r²SCAN run on ScGe2 (Cmcm), +3.6% [001] uniaxial strain, lateral dimensions fixed finished: lowest Γ-point phonon frequency excluding acoustic modes (imaginary reported as negative) = 78.43 cm^-1
PET-OMAD-S (machine-learned potential) run on Co4Ni4AsP3 (I4mm), at p = 5 GPa finished: lowest Γ-point phonon frequency excluding acoustic modes (imaginary reported as negative) = 67.57 cm^-1